Formula & System & Theory & Remark & Smallest-magnitude principal value of the ¹⁷O hyperfine tensor [MHz] & ¹⁷O principal hyperfine coupling constant (middle by magnitude) [MHz] & ¹⁷O HFC principal value Aii (greatest in magnitude) [MHz] & Core-polarization contribution to the ¹⁷O isotropic hyperfine coupling constant [MHz] \\
\hline
theta-alumina & Si(Al)-Ga(Al) associate, charge 0, spin 1/2, on the Al site with 4 O at a mean 1.77 Å and the Al site with 4 O at a mean 1.77 Å, about C1 symmetry, nucleus: O with 1 Si at 1.66 Å, 1 Al at 1.80 Å and 1 Ga at 1.95 Å, 1.66 Å from the atom with the most spin & HSE06 & this charge is never the stable one & -190 & -190 & -252 & 13.4 \\